Calculated properties

r2SCAN+rVV10 gives La2AsS (No. 123) a ΔHf of -2.17 eV/atom. r2SCAN+rVV10 predicts that SnGe2As4 (P-42m) has a CBM effective mass of 0.24 mₑ. r2SCAN gives Y4Ir2Zn (No. 166) a computed band gap including spin-orbit coupling of 0.00 eV. r2SCAN gives platinum(IV) pyrophosphate (No. 14) an energy separation between the two highest valence bands of 0.12 eV. r2SCAN gives GaZrSbO6 (No. 102) a Sb 5s PDOS per atom integrated over occupied states of 0.7, a centroid of the occupied Sb 5s PDOS (E_VBM = 0) of -8.23 eV, a Sb 5p PDOS per atom integrated over occupied states of 1.1, a centroid of the occupied Sb 5p PDOS (E_VBM = 0) of -4.81 eV, an O 2p PDOS per atom integrated over occupied states of 5.0 and a centroid of the occupied O 2p PDOS (E_VBM = 0) of -2.57 eV. r2SCAN gives Bi2CmO4Cl (P4/mmm) a NN Bi–O separation of 2.24 angstrom, a minimum Cm–O interatomic distance of 2.44 angstrom and a NN Bi–Cl separation of 3.41 angstrom. r2SCAN+rVV10 predicts that In4As3P (No. 25) has a band gap pressure coefficient of 87.3 meV/GPa, a computed hydrostatic deformation potential of the gap (dE_g/dlnV) of -5.47 eV, a computed volume deformation potential of the minimum direct band gap of -5.47 eV and an incompressibility K of 62.7 GPa. r2SCAN gives TaFe4Al (No. 216) a mean Bader atomic volume of tantalum of 15.5 Å^3, a mean Bader atomic volume of iron of 13.0 Å^3 and a mean Bader atomic volume of aluminum of 9.6 Å^3. r2SCAN gives Pd6CuZn2 (No. 69) a bare plasma frequency ωpl of 6.06 eV, a root-mean-square Fermi velocity of 7.25 ×10⁵ m/s, a ρ0 × λ of 10.6 ×10⁻¹⁶ Ω m², a minimum plasma energy ħω_p of 5.98 eV, a maximum plasma energy ħω_p of 6.12 eV and an electrical resistivity times electron mean free path (ρ·λ) for transport along the best axis of 9.97 ×10⁻¹⁶ Ω m². r2SCAN+U predicts that nickel(II) selenite (No. 62) has a G-modulus of 65.4 GPa, a Young modulus of 165 GPa, a Poisson's ratio of 0.26, a calculated density of 5.59 g/cc, an incompressibility K of 114 GPa and a universal elastic anisotropy index of 0.19. r2SCAN predicts that Ba2Y(BO3)2Cl (No. 11) has a C11 of 176 GPa, a C12 of 43.9 GPa, a C13 of 54.3 GPa, a C22 of 157 GPa, a C23 of 56.5 GPa and a C33 of 85.2 GPa. r2SCAN predicts that Sr6GaSi2 (No. 71) has a Ga 4s PDOS per atom integrated over occupied states of 1.7, an occupied Ga 4s band centre relative to EF of -5.25 eV, a Ga 4p PDOS per atom integrated over occupied states of 3.3, an occupied Ga 4p band centre relative to EF of -0.65 eV, a Si 3p PDOS per atom integrated over occupied states of 4.0 and an occupied Si 3p band centre relative to EF of -1.37 eV. r2SCAN predicts that Sc3RhO (No. 63) has a bare plasma frequency ωpl of 2.40 eV, a root-mean-square Fermi velocity of 2.13 ×10⁵ m/s, a ρ0 × λ of 20.2 ×10⁻¹⁶ Ω m², a minimum plasma energy ħω_p of 1.87 eV, a maximum plasma energy ħω_p of 2.83 eV and an electrical resistivity times electron mean free path (ρ·λ) for transport along the best axis of 15.8 ×10⁻¹⁶ Ω m². r2SCAN+rVV10 shifted to the HSE06 gap predicts that C3H7CdCl2NO2 (No. 33) has a refractive index at 589 nm for light polarized along a of 1.78, a refractive index nb at 589 nm of 1.72 and an index of refraction along c at a wavelength of 589 nm of 1.70. r2SCAN with spin–orbit coupling predicts that Rb2NaScCl6 (No. 225) has a r2SCAN band gap with spin-orbit coupling of 4.38 eV. r2SCAN+rVV10 predicts that Cs4U(SCN)8 (No. 85) has a Cs 5p PDOS per atom integrated over occupied states of 6.0, a centroid of the occupied Cs 5p PDOS (E_VBM = 0) of -8.31 eV, a U 6d PDOS per atom integrated over occupied states of 1.7, a centroid of the occupied U 6d PDOS (E_VBM = 0) of -6.13 eV, a U 5f PDOS per atom integrated over occupied states of 2.7 and a centroid of the occupied U 5f PDOS (E_VBM = 0) of -0.86 eV. r2SCAN gives Ir2Zn2B (No. 127) a C11 of 346 GPa, a C12 of 236 GPa, a C13 of 129 GPa, a C33 of 304 GPa, a C44 of 60.9 GPa and a C66 of 112 GPa. r2SCAN gives LaPtAl2 (No. 63) a bare plasma frequency ωpl of 3.76 eV, a root-mean-square Fermi velocity of 5.36 ×10⁵ m/s, a ρ0 × λ of 19.9 ×10⁻¹⁶ Ω m², a minimum plasma energy ħω_p of 3.22 eV, a maximum plasma energy ħω_p of 4.51 eV and an electrical resistivity times electron mean free path (ρ·λ) for transport along the best axis of 14.2 ×10⁻¹⁶ Ω m². r2SCAN predicts that BaCuRu5O11 (No. 186) has a maximum integrated spin magnetization within an atomic sphere of 1.01 μ_B, a splitting between spin-up and spin-down bands averaged over the top 1 eV of filled states of 0.007 eV, an average spin splitting within 1 eV above the conduction band minimum of 0.002 eV and a ΔE (lowest non-altermagnetic order minus lowest altermagnetic order) of 0.6 meV per magnetic atom. r2SCAN+rVV10 gives Ba2BiPaS6 (No. 12) a Ba 5p PDOS per atom integrated over occupied states of 6.0, a centroid of the occupied Ba 5p PDOS (E_VBM = 0) of -12.16 eV, a Bi 6s PDOS per atom integrated over occupied states of 1.9, a centroid of the occupied Bi 6s PDOS (E_VBM = 0) of -9.67 eV, a Bi 6p PDOS per atom integrated over occupied states of 2.1 and a Pa 6d PDOS per atom integrated over occupied states of 2.9. r2SCAN+rVV10 predicts that Na2TcI8 (No. 12) has a conduction-band effective mass at 16° from the a axis of 6.7 mₑ, a me*[010] of 24 mₑ and a me* (16° from c*) of 27 mₑ. r2SCAN predicts that Ca2Pd3CuGa4 (P-4m2) has a ΔHf of -0.65 eV/atom. r2SCAN predicts that PrNdO2(CN2) (No. 156) has an energy separation between the two highest valence bands of 0.00 eV. r2SCAN+rVV10 predicts that Cu2As4S3Cl2 (No. 11) has a CBM effective mass of 1.40 mₑ.